First-principles data

BaCa3Ge2 (Pmc2_1, orthorhombic)
functional: r2SCAN meta-GGA
n(Ba 5p) per atom summed over filled states: 6.0
normalized first moment of the occupied Ba 5p projected density of states about the VBM: -13.63 eV
n(Ge 4s) per atom summed over filled states: 1.7
normalized first moment of the occupied Ge 4s projected density of states about the VBM: -7.23 eV
n(Ge 4p) per atom summed over filled states: 4.5
normalized first moment of the occupied Ge 4p projected density of states about the VBM: -0.95 eV

V3MoFe2 (P4/mmm, tetragonal)
functional: r2SCAN meta-GGA
n(V 3d) per atom summed over filled states: 3.9
V 3d-band center vs. EF (occupied states): -2.10 eV
n(Mo 4d) per atom summed over filled states: 5.4
Mo 4d-band center vs. EF (occupied states): -2.47 eV
n(Fe 3d) per atom summed over filled states: 6.7
Fe 3d-band center vs. EF (occupied states): -2.96 eV

Cr2Ni9Ir (P-1, triclinic)
functional: r2SCAN meta-GGA
n(Cr 3d) per atom summed over filled states: 5.1
Cr 3d-band center vs. EF (occupied states): -2.35 eV
n(Ni 3d) per atom summed over filled states: 8.8
Ni 3d-band center vs. EF (occupied states): -2.19 eV
n(Ir 5d) per atom summed over filled states: 8.0
Ir 5d-band center vs. EF (occupied states): -3.80 eV

BaMgAlSn2 (I-4m2, tetragonal)
functional: r2SCAN meta-GGA
n(Sn 5p) per atom summed over filled states: 3.5
Sn 5p-band center vs. EF (occupied states): -2.47 eV

CsW2O6 (I4_1/amd, tetragonal)
functional: r2SCAN+U
n(Cs 5p) per atom summed over filled states: 6.0
Cs 5p-band center vs. EF (occupied states): -9.12 eV
n(W 5d) per atom summed over filled states: 3.1
W 5d-band center vs. EF (occupied states): -6.56 eV
n(O 2p) per atom summed over filled states: 4.9
O 2p-band center vs. EF (occupied states): -5.26 eV

Ba2Ag15Ga2 (R-3m, rhombohedral)
functional: r2SCAN meta-GGA
n(Ba 5p) per atom summed over filled states: 6.0
Ba 5p-band center vs. EF (occupied states): -13.98 eV
n(Ag 4d) per atom summed over filled states: 9.9
Ag 4d-band center vs. EF (occupied states): -4.88 eV
n(Ga 4s) per atom summed over filled states: 1.5
Ga 4s-band center vs. EF (occupied states): -5.74 eV

Y5NiSb2 (Pnma, orthorhombic)
functional: r2SCAN+rVV10
n(Y 4d) per atom summed over filled states: 2.1
Y 4d-band center vs. EF (occupied states): -1.90 eV
n(Ni 3d) per atom summed over filled states: 8.8
Ni 3d-band center vs. EF (occupied states): -2.16 eV
n(Sb 5s) per atom summed over filled states: 1.5
Sb 5s-band center vs. EF (occupied states): -9.92 eV

FrPN2 (C2/c, monoclinic)
functional: r2SCAN meta-GGA
n(P 3p) per atom summed over filled states: 1.3
normalized first moment of the occupied P 3p projected density of states about the VBM: -5.89 eV
n(N 2p) per atom summed over filled states: 4.4
normalized first moment of the occupied N 2p projected density of states about the VBM: -3.29 eV

Hf5Ga2Sb (I4/mcm)
functional: r2SCAN meta-GGA
n(Sb 5s) per atom summed over filled states: 1.4
Sb 5s-band center vs. EF (occupied states): -10.58 eV
n(Sb 5p) per atom summed over filled states: 3.5
Sb 5p-band center vs. EF (occupied states): -3.94 eV

hexagonal thulium orthoferrite (P6_3cm, hexagonal)
functional: r2SCAN+U
n(Tm 5d) per atom summed over filled states: 1.2
normalized first moment of the occupied Tm 5d projected density of states about the VBM: -3.16 eV
n(Fe 3d) per atom summed over filled states: 5.7
normalized first moment of the occupied Fe 3d projected density of states about the VBM: -5.89 eV
n(O 2p) per atom summed over filled states: 5.1
normalized first moment of the occupied O 2p projected density of states about the VBM: -2.68 eV

HfIrPdGa (I-4m2, tetragonal)
functional: r2SCAN meta-GGA
n(Ga 4s) per atom summed over filled states: 1.1
Ga 4s-band center vs. EF (occupied states): -7.59 eV
n(Ga 4p) per atom summed over filled states: 2.4
Ga 4p-band center vs. EF (occupied states): -4.00 eV

BaSrMgSn (F-43m, cubic)
functional: r2SCAN meta-GGA
n(Ba 5p) per atom summed over filled states: 6.0
Ba 5p-band center vs. EF (occupied states): -14.24 eV
n(Sn 5s) per atom summed over filled states: 1.8
Sn 5s-band center vs. EF (occupied states): -6.99 eV
n(Sn 5p) per atom summed over filled states: 4.1
Sn 5p-band center vs. EF (occupied states): -1.58 eV

InHf2Te4 (P2/m, monoclinic)
functional: r2SCAN+rVV10
n(In 5s) per atom summed over filled states: 1.8
In 5s-band center vs. EF (occupied states): -4.47 eV
n(In 5p) per atom summed over filled states: 1.2
n(Hf 5d) per atom summed over filled states: 3.0
n(Te 5s) per atom summed over filled states: 1.7
Te 5s-band center vs. EF (occupied states): -12.00 eV

Co2AlSi (P4/mmm, tetragonal)
functional: r2SCAN meta-GGA
n(Co 3d) per atom summed over filled states: 8.1
Co 3d-band center vs. EF (occupied states): -2.29 eV
n(Al 3p) per atom summed over filled states: 2.3
Al 3p-band center vs. EF (occupied states): -5.09 eV
n(Si 3p) per atom summed over filled states: 2.9
Si 3p-band center vs. EF (occupied states): -5.28 eV

FrTe2O6 (R-3m)
functional: r2SCAN meta-GGA
n(Te 5s) per atom summed over filled states: 0.9
normalized first moment of the occupied Te 5s projected density of states about the VBM: -10.22 eV
n(Te 5p) per atom summed over filled states: 1.3
normalized first moment of the occupied Te 5p projected density of states about the VBM: -6.97 eV
n(O 2p) per atom summed over filled states: 4.9
normalized first moment of the occupied O 2p projected density of states about the VBM: -3.78 eV

Ba2Sr3Ca9 (Immm, orthorhombic)
functional: r2SCAN meta-GGA
n(Ba 5p) per atom summed over filled states: 6.0
Ba 5p-band center vs. EF (occupied states): -14.61 eV